Calculated properties

With r2SCAN+D3(BJ)-ATM, we obtain for a neutral vacant strontium site (site 1 of 2) in Ti₂TaSr₃O₉ (P3̄m1, No. 164) (30-atom simulation cell) a mean density of states in a window of roughly ±0.4 eV centred on E_F of 0.000 states/eV per atom.
Calculations on rock-salt tantalum monocarbide with r2SCAN+SOC yield a mean density of states in a window of roughly ±0.4 eV centred on E_F of 0.305 states/eV per atom.
Calculations on Hf2ZrSeTe5 (P3m1) with r2SCAN+rVV10 yield a mean density of states in a window of roughly ±0.4 eV centred on E_F of 0.185 states/eV per atom.
With rVV10, we obtain for chromium substituting for niobium (next to 6 S) in Pt₃Nb₂S₆Se₄ (P3m1, No. 156) (site fraction 1/6) a mean density of states in a window of roughly ±0.4 eV centred on E_F of 0.337 states/eV per atom, a spin polarization around the Fermi energy of -10.15 % and a largest single-site spin moment (m_max) of 2.566 Bohr magnetons.
With AM05, we obtain for Mg substituting for In (next to 12 In) in YIn7 (Fm-3m) (1 in 28) a mean density of states in a window of roughly ±0.4 eV centred on E_F of 0.474 states/eV per atom.
With DFT-r2SCAN, we obtain for a neutral N vacancy (next to 3 Al and 1 Ga) in Ga2AlN2P (P3m1) (24-atom cell) a mean density of states in a window of roughly ±0.4 eV centred on E_F of 0.158 states/eV per atom.
Calculations on Mg3RhZn8 (R3m) with DFT-HSE06 (remark: doubtful) yield a mean density of states in a window of roughly ±0.4 eV centred on E_F of 0.176 states/eV per atom.
With revTPSS, we obtain for PdRh₂Nb (P4/mmm, No. 123) a mean density of states in a window of roughly ±0.4 eV centred on E_F of 0.644 states/eV per atom.
With DFT-HSE06, we obtain for Cu₂ScO₄ (C2/c, No. 15) a mean density of states in a window of roughly ±0.4 eV centred on E_F of 0.000 states/eV per atom and a largest single-site spin moment (m_max) of 0.703 Bohr magnetons.
With r2SCAN+SOC, we obtain for GaAgPt₂ (P4/mmm, No. 123) a mean density of states in a window of roughly ±0.4 eV centred on E_F of 0.247 states/eV per atom.
With PBEsol+D3(BJ), we obtain for Sn₄Se₃S₂ (Cm, No. 8) a mean density of states in a window of roughly ±0.4 eV centred on E_F of 0.431 states/eV per atom.
Calculations on MnAu4Ag (P4/mmm) with DFT-PBEsol (remark: not the ground state) yield a mean density of states in a window of roughly ±0.4 eV centred on E_F of 0.362 states/eV per atom, a spin polarization around the Fermi energy of -23.70 % and a largest single-site spin moment (m_max) of 3.954 Bohr magnetons.
Calculations on vanadium substituting for palladium (site 1 of 2) in TiAl3-type Pd₃Ta (site fraction 1/27) with DFT-PBEsol yield a mean density of states in a window of roughly ±0.4 eV centred on E_F of 0.479 states/eV per atom, a spin polarization around the Fermi energy of 4.08 %, a M_tot per cell of 1.507 Bohr magnetons and a largest single-site spin moment (m_max) of 0.907 Bohr magnetons.
With HSEsol, we obtain for tin substituting for gallium in Ga₂CuZr₆ (P31m, No. 157) (site fraction 1/12) (remark: doubtful: the cells may differ in a second way, such as a distortion that only some of them made, so their differences needn't come from the stated change) a mean density of states in a window of roughly ±0.4 eV centred on E_F of 0.746 states/eV per atom.
Calculations on Ga₃Hf (Fmmm, No. 69) with DFT-PBEsol yield a mean density of states in a window of roughly ±0.4 eV centred on E_F of 0.282 states/eV per atom.
With DFT-HSE06, we obtain for cadmium substituting for nickel in NiPt₂Fe (P4/mmm, No. 123) (with 12.5% cadmium) a mean density of states in a window of roughly ±0.4 eV centred on E_F of 0.286 states/eV per atom, a spin polarization around the Fermi energy of -40.59 %, a M_tot per cell of 42.85 Bohr magnetons and a largest single-site spin moment (m_max) of 3.745 Bohr magnetons.
Calculations on a neutral vacant titanium site (14-fold site) in WTi₃ (Cmcm, No. 63) (32-atom simulation cell) with DFT-PBEsol yield a mean density of states in a window of roughly ±0.4 eV centred on E_F of 1.513 states/eV per atom.
Calculations on La₈SiBi₅ (I4̄, No. 82) with optPBE-vdW yield a mean density of states in a window of roughly ±0.4 eV centred on E_F of 0.961 states/eV per atom.
With r2SCAN+rVV10, we obtain for copper substituting for palladium in PdMnNb₂ (P4/mmm, No. 123) (site fraction 1/8) a mean density of states in a window of roughly ±0.4 eV centred on E_F of 0.726 states/eV per atom.
With rVV10, we obtain for antimony substituting for tantalum in MoNb₂TaS₈ (P6̄m2, No. 187) (site fraction 1/4) a mean density of states in a window of roughly ±0.4 eV centred on E_F of 0.474 states/eV per atom, a spin polarization around the Fermi energy of -4.45 % and a largest single-site spin moment (m_max) of 0.207 Bohr magnetons.
With DFT-r2SCAN, we obtain for Sn substituting for Ge in MnIrCoGe (F-43m) (25% Sn) a mean density of states in a window of roughly ±0.4 eV centred on E_F of 0.274 states/eV per atom, a spin polarization around the Fermi energy of 73.85 %, a M_tot per cell of 20.06 Bohr magnetons and a largest single-site spin moment (m_max) of 3.594 Bohr magnetons.
With r2SCAN+rVV10, we obtain for vanadium substituting for palladium in Cu3Au-type Cu₃Pd (site fraction 1/8) a mean density of states in a window of roughly ±0.4 eV centred on E_F of 0.401 states/eV per atom, a spin polarization around the Fermi energy of 11.68 %, a M_tot per cell of 3.338 Bohr magnetons and a largest single-site spin moment (m_max) of 2.170 Bohr magnetons.
Calculations on Ni substituting for Cu in V2CuAl (P4/mmm) (1 in 8) with DFT-PBEsol yield a mean density of states in a window of roughly ±0.4 eV centred on E_F of 0.866 states/eV per atom.
With DFT-r2SCAN, we obtain for a neutral vacant oxygen site in InSr₃O (Pmma, No. 51) (30-atom simulation cell) a mean density of states in a window of roughly ±0.4 eV centred on E_F of 0.581 states/eV per atom.